Simulation summary

According to optB88-vdW, LaAuGa6 (P4/mmm) (at 10 GPa) has an electronic DOS in a window of about ±0.2 eV centered on the Fermi energy of 0.264 states/eV per atom.
According to DFT-HSE06, Cd4Mg2SSe3Te2 (C2, No. 5) has a V/N of 29.6 Å3/atom.
According to PET-OMAD-S+D3(BJ) (machine-learned potential), GeHf3O8 (P-43m, No. 215) has a direction-averaged lattice contribution to the thermal conductivity at 300 K of 7.431 W/(m K) and a mean κ_lat of the monoisotopic crystal at T = 300 K of 7.458 W/(m K).
At the DFT-PBEsol level, GaAl3P3Sb (Pmm2) (on the lattice of GaAl3P3As) (remark: doubtful) shows a static dielectric constant of 11.7.
At the sX-LDA level, InNO2Zn2 (Cmc21, No. 36) shows a computed Eg^dir of 1.524 eV.
At the OFR2 level, ordered TiSi0.5Ge0.5 (P2/m, No. 10) shows an electronic DOS in a window of about ±0.2 eV centered on the Fermi energy of 0.554 states/eV per atom and a Fermi velocity averaged over the Fermi surface of 3.427 10⁵ m/s.
According to r²SCAN+D3(BJ)-ATM, InPd2 (R3m, No. 160) has a (ρλ)_c of 12.00 10⁻¹⁶ Ω m².
According to optB86b-vdW, BaMgCu (P4/nmm) has a computed energy gap of 0.00 eV.
According to DFT-PBEsol, S3Sc2 (R-3, No. 148) (remark: without LO-TO splitting) has a top zone-centre optical mode of 349 cm⁻¹.
According to DFT-HSE06, Ba2TlSbO6 (I4/m) (at 4 GPa) has a computed energy gap of 1.81 eV.
According to DFT-HSE06, γ-O3W (-2% uniaxial strain along [100]) (remark: doubtful: the cell isn't fully relaxed) has a computed Eg^dir of 2.985 eV, an E_strained − E_unstrained of 0.973 meV/atom and a uniaxial stress (tension positive) of -0.437 GPa. Measurements on unstrained O3W (P21/c) find a smallest direct gap of 3.5 eV (direct optical gap, photoelectrochemical).
At the WC level, ScAgNiSn (F-43m) shows an enthalpy of formation of -0.42 eV per atom.
At the DFT-HSE06 level, ordered LiIn0.5Ga0.5Se2 (I-4, No. 82) (on the lattice of Li2InGaS4) shows a computed energy gap of 3.25 eV.
According to DFT-r2SCAN, NiPtRuTa (Pmmm, No. 47) has a V/N of 14.0 Å3/atom.
At the DFT-HSE06 level, BiGa2Nb4Rh4Sb (I-4, No. 82) shows a density ρ of 9.330 g/cm³, an average distance from each atom to its closest neighbor of 2.570 angstrom, a lattice parameter a of 6.070 angstrom, a c of 12.11 angstrom and a mean Rh-site bond distance (CN = 8) of 2.627 angstrom.
According to PBE0, CdZn6S7 (R3m) has a V/N of 20.6 Å3/atom.